Calculated properties

Q: What does BEEF-vdW give for the neutral indium self-interstitial in In2NiO6Sn (R3, no. 146) (40-atom cell) (remark: doubtful: the moment doesn't fit the electron count, so bands are partly filled on this k-mesh)?
A: The calculated HOMO-LUMO energy gap ΔEHL is 0.000 eV.

Task: estimate the HSE06 result for Se substituting for S (site 1 of 3) in La3CrAlS7 (P63) (1 in 14).
Answer: calculated HOMO-LUMO energy gap ΔEHL 1.775 eV, total magnetization of the cell 8 μB and maximum site-projected spin moment 3.606 μB

Task: estimate the optB88-vdW result for strontium at the potassium position in Cd2KNaSb2 (P-3m1, no. 164) (1 in 4).
Answer: calculated HOMO-LUMO energy gap ΔEHL 0.000 eV

Task: estimate the r2SCAN+rVV10 result for a neutral missing indium atom (next to 3 P and 1 Sb) in Ga4In2P3Sb3 (P3m1, no. 156) (48-atom cell).
Answer: calculated HOMO-LUMO energy gap ΔEHL 0.000 eV

Task: estimate the HSE06 result for a neutral missing tin atom in GeSi6Sn (Pmm2, no. 25) (32-atom cell) (remark: doubtful: the moment doesn't fit the electron count, so bands are partly filled on this k-mesh).
Answer: calculated HOMO-LUMO energy gap ΔEHL 0.000 eV, total magnetization of the cell 0.750 μB and maximum site-projected spin moment 0.096 μB

Task: estimate the HSE06 result for nickel at the silver position (site 2 of 2) in Ag2BGaO4 (I-4, no. 82) (12.5% Ni).
Answer: calculated HOMO-LUMO energy gap ΔEHL 1.010 eV, total magnetization of the cell 1 μB and maximum site-projected spin moment 1.011 μB

Task: estimate the r2SCAN result for sulfur at the antimony position (site 6 of 8) in GaIn3Sb4 (Cm, no. 8) (1 in 24).
Answer: calculated HOMO-LUMO energy gap ΔEHL 0.000 eV

Task: estimate the HISS result for Sb4Te3 (R-3m, no. 166).
Answer: calculated HOMO-LUMO energy gap ΔEHL 0.109 eV

Q: What does optB86b-vdW give for Hg substituting for In in InGa3Al2As6 (P1) (1 in 4)?
A: The calculated HOMO-LUMO energy gap ΔEHL is 0.000 eV.

Q: What does PBEsol give for cadmium at the gallium position (site 4 of 5) in AlGa5NP5 (Pm, no. 6) (1 in 10)?
A: The calculated HOMO-LUMO energy gap ΔEHL is 0.000 eV.

Q: What does HSE06 give for aluminum at the tin position (next to 3 Ge and 1 Si) in Ge7Si3Sn2 (Cm, no. 8) (1 in 6)?
A: The calculated HOMO-LUMO energy gap ΔEHL is 0.000 eV.

Q: What does vdW-DF3-opt2 give for Ge3Mg8Si (Pm-3m, no. 221)?
A: The calculated HOMO-LUMO energy gap ΔEHL is 0.137 eV.

Q: What does r2SCAN+rVV10 give for Mo substituting for In (site 2 of 2) in ε-InSe (P-6m2) (1 in 16)?
A: The calculated HOMO-LUMO energy gap ΔEHL is 0.000 eV.

Task: estimate the r2SCAN+rVV10 result for cadmium at the aluminum position in AlCoMn2 (F-43m, no. 216) (1 in 8).
Answer: calculated HOMO-LUMO energy gap ΔEHL 0.000 eV

Q: What does PBEsol give for CuCrS2 (copper chromium disulfide) (R3m, no. 160)?
A: The calculated HOMO-LUMO energy gap ΔEHL is 0.117 eV.

Task: estimate the HSE06 result for a neutral hydrogen interstitial in As4GaIn3 (R3m, no. 160) (48-atom cell).
Answer: calculated HOMO-LUMO energy gap ΔEHL 0.000 eV

Task: estimate the PBEsol result for Cd5SSe3Te (Cm).
Answer: calculated HOMO-LUMO energy gap ΔEHL 0.000 eV

Task: estimate the HSE06 result for ScVO3 (Pnma).
Answer: calculated HOMO-LUMO energy gap ΔEHL 2.439 eV and maximum site-projected spin moment 1.615 μB

Q: What does HSE06 give for zirconium at the tantalum position in TaP (tantalum phosphide) (I41md, no. 109) (1 in 18)?
A: The calculated HOMO-LUMO energy gap ΔEHL is 0.000 eV.

Q: What does HSE06+D3(BJ) give for I substituting for Se (site 5 of 6) in Ga7AlTe2Se6 (P3m1) (1 in 18)?
A: The calculated HOMO-LUMO energy gap ΔEHL is 0.000 eV.

Task: estimate the DD-r2SCANH result for iodine at the selenium position (6-fold site) in CsGaSe2 (C2, no. 5) (1 in 16).
Answer: calculated HOMO-LUMO energy gap ΔEHL 2.343 eV, total magnetization of the cell 1 μB and maximum site-projected spin moment 0.283 μB

Q: What does PBEsol give for F5O3V4 (Imm2, no. 44)?
A: The calculated HOMO-LUMO energy gap ΔEHL is 0.111 eV.

Q: What does HSE06 give for a neutral missing antimony atom (site 3 of 5) in AlGa5PSb5 (P1, no. 1) (24-atom cell)?
A: The calculated HOMO-LUMO energy gap ΔEHL is 0.000 eV.

Task: estimate the HISS result for niobium at the aluminum position (site 3 of 3) in Al4CO4 (aluminum tetraoxycarbide) (Cmc21, no. 36) (6.25% Nb).
Answer: calculated HOMO-LUMO energy gap ΔEHL 2.463 eV and total magnetization of the cell 2 μB

Task: estimate the r2SCAN+D3(BJ)-ATM result for zinc at the copper position (site 5 of 5) in Cu5O13Sc5 (P1, no. 1) (1 in 10).
Answer: calculated HOMO-LUMO energy gap ΔEHL 0.075 eV

Task: estimate the r2SCAN result for As substituting for O (3-fold site) in monoclinic HfO2 (P21/c) (1 in 16).
Answer: calculated HOMO-LUMO energy gap ΔEHL 1.071 eV

Q: What does AM05 give for chalcopyrite-type zinc tin antimonide?
A: The calculated HOMO-LUMO energy gap ΔEHL is 0.019 eV.

Task: estimate the BEEF-vdW result for a neutral missing indium atom (site 1 of 4) in AsGaIn2P2 (Pm, no. 6) (24-atom cell) (remark: doubtful: the moment doesn't fit the electron count, so bands are partly filled on this k-mesh).
Answer: calculated HOMO-LUMO energy gap ΔEHL 0.000 eV

Q: What does rVV10 give for aluminum at the indium position (site 5 of 5) in Ga3In5Se8 (P3m1, no. 156) (1 in 15)?
A: The calculated HOMO-LUMO energy gap ΔEHL is 0.000 eV.

Q: What does HSE06 give for silicon at the gallium position (4-fold site) in Ga4O8V (C2/m, no. 12) (1 in 8)?
A: The calculated HOMO-LUMO energy gap ΔEHL is 1.306 eV, the total magnetization of the cell is 3 μB and the maximum site-projected spin moment is 1.306 μB.

Task: estimate the r2SCAN0 result for aluminum at the zinc position in CrLa2O6Zn (R-3, no. 148) (1 in 4).
Answer: calculated HOMO-LUMO energy gap ΔEHL 2.670 eV, total magnetization of the cell 9 μB and maximum site-projected spin moment 2.558 μB

Q: What does PBEsol give for bismuth at the selenium position in Ag2BInSe4 (I-4, no. 82) (1 in 16)?
A: The calculated HOMO-LUMO energy gap ΔEHL is 0.000 eV.